First-principles data

* the gas-phase protolysis VOCl3 + HI → VOCl2I + HCl: CCSD(T)//ωB97X-D3(BJ) (remark: the same calculation in ωB97M-V missed its lab check on transition metals' reaction enthalpies) H(products) − H(reactants) at 298 K -3.6 kJ/mol
* N_Si–H complex near the SiO2/Si(001) interface (model 3), distance from interface 1 into the amorphous SiO2: 0.8 Å: DFT-HSE06 (remark: one site in one model; shallow levels aren't counted) stable defect charge state q from VBM to CBM of Si 0.00 e
* Al3Nb (I4/mmm), interstitial N next to a vacancy of Al, vacancy on the 2b Al site, D022 structure: r2SCAN + defect scattering theory (remark: not checked against measurements; only the initial slope, as a whole at.% may add far less; may not be converged with the cell's size) average residual resistivity per at.% over crystal directions, dilute limit 44.6 μΩ cm per at.%, a-axis residual resistivity per atomic percent in the dilute limit 48.9 μΩ cm per at.%, specific residual resistivity along the c axis (dilute limit) 36.0 μΩ cm per at.%
* C_As near the Al2O3/As-terminated In0.5Ga0.5As(001) interface, top interface Al2O3/In0.5Ga0.5As(001) with As termination, no. 1, 3.8 Å on the In0.5Ga0.5As side: TASK (remark: one site in one model; shallow levels aren't counted) stable charge from the valence band maximum to the conduction band minimum of In0.5Ga0.5As -1 e
* product complex of the gas-phase ligand metathesis GaF3 + Al(N(CH3)2)3 → Ga(N(CH3)2)F2 + Al(N(CH3)2)2F, singlet spin state: ωB97X-D3(BJ) Ga-F bond length (bond that breaks during the reaction) 3.97 Å, MBO of the Ga–F bond that breaks in the reaction 0.00, Al-N bond length (bond that breaks during the reaction) 1.96 Å, MBO of the Al–N bond that breaks in the reaction 0.66, distance between the Ga and N atoms that become bonded in the reaction 1.97 Å, Ga–N Mayer BO (bond made in the reaction) 0.69
* interstitial O near the interfaces of the HfO2/SiO2/Si(110) structure, SiO2/Si(110) interface 1 (upper Si face), 0.7 Å into the a-SiO2, bound to 2 Si in the 0 charge state and 2 Si in the -2 state: DFT-HSE06 (remark: one site in one model; its rebonding leaves an atom further out short of a bond; its depth differs with its charge) total spin moment in charge state -1 1 μ_B, length of the shortest bond formed by the O atom, with Si, charge state -1 1.651 Å, Q(O) from IAO analysis, charge state -1 -0.95 e, largest Hirshfeld-projected spin on any one atom, an Si atom, charge state -1 0.29 μ_B
* parallel-stacked bilayer CdBr2 sliding from AbC AbC to AbC BcA, stacking notation starts at the bottom, capitals mark anions: optB86b-vdW (remark: not checked against measurements) in-plane lattice parameter a constrained to the monolayer value 3.967 Å
* free-standing slab model of the anatase (I41/amd) TiO2 (101) surface containing 6 cation layers, 2×1 cell, bare faces, 2 gallium in place of titanium and 1 oxygen vacancy per 39 Å² cell, dopants in the middle layers: r2SCAN on r2SCAN+rVV10 geometries (remark: not checked against measurements) solution energy (taking up β-Ga2O3 and giving off rutile TiO2) 0.923 eV per Ga, magnitude of the dopant-induced change in the vacuum potential step across the slab 0.05 eV
* amorphous Ga-Zn oxide (Ga:Zn = 1:2), O atom (neighbours Zn at 1.89 Å (which has 2 O), Zn at 1.92 Å (4 O), Zn at 1.95 Å (4 O); 2.8 Å from the defect) at an O vacancy (charge 0; the missing O was bonded to 4 Zn; nearest metals Zn at 1.4 Å, Zn at 1.4 Å, Zn at 1.7 Å, Zn at 3.1 Å and Zn at 3.4 Å), 1 eV broadening, energy scale calibrated to ZnO's measured peak: LAK with a full core hole on r2SCAN geometries (remark: not checked against measurements; a learned potential made the glass) O K-edge absorption cross section at the 1st of 3 peaks 0.87 Mb, oxygen K-edge photoabsorption cross section at peak 2 of 3 0.93 Mb, absolute height of the 3rd of 3 oxygen K-edge absorption peaks 0.49 Mb
* scission of the Si-O bond of SiF3-OSi(CH3)3 by water in aqueous medium, with SiF3-OSi(CH3)3 a cluster model of a silylated oxide or low-k film, associative pathway in pure water, 3 extra explicit H2O: r2SCAN-D4/SMD//B3LYP-D4 (remark: this method missed its lab check; the change with temperature is unreliable) log10 of the Eyring rate constant per bond (s⁻¹) in pure water at 80 °C 5.8, log10 of the Eyring rate constant per bond (s⁻¹) in pure water at 160 °C 5.5
* ordered Hf0.5Zr0.5O2 (Pc), W-vacancy pair (W_Hf–v_O), polar orthorhombic phase, Hf and Zr in alternate (001) planes, charge +1, spin 1/2, on the O site with 2 Hf and 2 Zr at a mean 2.19 Å, about C1 symmetry, nucleus: W with 6 O at 1.94 to 2.16 Å, part of the defect and with the most spin: DFT-HSE06 (remark: transition-metal guests' couplings missed their lab check; much of the isotropic part may be the PAW potential's error; the PAW potential made test molecules' isotropic parts too large; the orbital term is left out, and may be large; the isotropic part lacks core polarization; in a test radical the isotropic part was over 25% off the all-electron value) tungsten-183 isotropic HFCC -152 MHz
* clean Cu(111), reaction C5H5* + H* → CpH (ligand's removal by adsorbed hydrogen; following CpH → C5H5* + H*), lateral cell area of 0.88 nm²: r2SCAN+rVV10 zero-point energy correction to the activation energy -0.04 eV, zero-point correction to ΔE_rxn, to the separated products 0.13 eV